Crystal & Space group & Case & Functional & Surface formation energy [J/m²] \\
\hline
LaPd$_3$Pt$_2$ & Cmmm & (2 0 1) face & LDA & 1.80 \\